r2SCAN predicts that the (11-20) face of In2Ga2As3Sb [R3m] (10.6 Å thin film) (remark: doubtful: it includes the strain energy of another functional's geometry) has a specific surface energy of 0.55 J/m².
r²SCAN+rVV10 gives the (001) face of Ta2CrSi6 [C222] (12.9 Å thin film) (remark: doubtful: it includes the strain energy of another functional's geometry) a specific surface energy of 2.56 J/m².
WC predicts that the (11-20) face of CoFe [R-3m] (7.5 Å thin film) (remark: doubtful: it includes the strain energy of another functional's geometry) has a specific surface energy of 2.74 J/m².
LDA gives the (11-20) face of ordered CdS0.5Se0.5 [P3m1] (4.2 Å thin film) (remark: doubtful: it includes the strain energy of another functional's geometry) a specific surface energy of 0.39 J/m².
PBEsol predicts that the (0001) surface of 4H-Ag [P63/mmc] (4.8 Å film) has a specific surface energy of 1.18 J/m². As measured, Ag (Fm-3m) has a mean surface energy of 1.13 J/m².
PET-OMat-S (machine-learned potential) predicts that the (10-10) face of NiAs-type manganese monoantimonide [P6_3/mmc] (3.5 Å thin film) has a specific surface energy of 0.75 J/m².
PBE gives the (100) face of TiTaSi2 [Immm] (3.5 Å thin film) (remark: doubtful: it includes the strain energy of another functional's geometry) a specific surface energy of 2.01 J/m².
PBEsol gives the (001) face of PdNiGe [P4/nmm] (12.4 Å thin film) a specific surface energy of 1.28 J/m².
PBE predicts that the (010) face of ordered Sn0.5Si0.5O2 [Cmmm] (12.9 Å thin film) (remark: doubtful: it includes the strain energy of another functional's geometry) has a specific surface energy of 1.04 J/m².
PBE gives the (11-20) face of ordered ZnS0.8Se0.2 [R3m] (7.8 Å thin film) a specific surface energy of 0.36 J/m².
PET-OMAD-S (machine-learned potential) gives the (001) face of rock-salt zirconium(IV) carbide [Fm-3m] (7.1 Å thin film) a specific surface energy of 1.82 J/m². When ZrC (Fm-3m) is measured, the mean surface energy is 0.9 J/m².
PBEsol gives the (110) face of ordered NiGe0.5Si0.5 [Pmm2] (6.9 Å thin film) (remark: doubtful: it includes the strain energy of another functional's geometry) a specific surface energy of 1.19 J/m².
PBEsol predicts that the (001) face of K2NiF4-type barium orthoplumbate (13.3 Å thin film) has a specific surface energy of 0.60 J/m².
PBE predicts that the (001) face of NiAl2 [Immm] (4.0 Å thin film) has a specific surface energy of 1.52 J/m².
SevenNet-0 (machine-learned potential) gives the (0001) face of Cu2HfP2 [P-3m1] (12.2 Å thin film) a specific surface energy of 0.52 J/m².
PBE predicts that the (100) face of Fe3Co2Ni [Cmmm] (5.8 Å thin film) has a specific surface energy of 2.20 J/m².
LDA gives the (010) face of ordered Sb2Te2.5Se0.5 [Cm] (6.3 Å thin film) (remark: doubtful: it includes the strain energy of another functional's geometry) a specific surface energy of 0.58 J/m².
PBEsol gives the (11-20) surface of Pb2SSe [P3m1] (10.4 Å film) a specific surface energy of 0.43 J/m².
PW91 predicts that the (110) face of B2 nickel monoaluminide [Pm-3m] (12.3 Å thin film) (remark: doubtful: it includes the strain energy of another functional's geometry) has a specific surface energy of 1.54 J/m².
PBEsol predicts that the (10-11) surface of CaMg2Sb2 [P-3m1] (10.6 Å film) has a specific surface energy of 0.80 J/m².
PBEsol predicts that the (010) surface of Ru2NiAl3 [Cmmm] (12.3 Å film) has a specific surface energy of 2.49 J/m².
PET-OMat-S (machine-learned potential) gives the (11-20) face of HgIn [R-3m] (11.1 Å thin film) a specific surface energy of 0.28 J/m².
WC gives the (0001) surface of hcp Al [P63/mmc] (9.4 Å film) a specific surface energy of 0.91 J/m². In experiments on Al (Fm-3m), the mean surface energy is 1.14 J/m² (at 23-32% of melting temperature, possibly oxidized surface, void annealing).
MACE-MPA-0 (machine-learned potential) gives the (110) surface of CoAgCu [I4mm] (3.7 Å film) a specific surface energy of 1.16 J/m².